Task: estimate the HSE03 result for Sn substituting for Ti in cubic SrTiO3 [Pm-3m] (1 in 8).
Answer: calculated largest energy gap near the Fermi level 3.278 eV and calculated energy separation between the highest filled and lowest empty states 3.278 eV
As measured, undoped SrTiO3 (cubic perovskite, Pm-3m) has a band gap of 3.2 eV.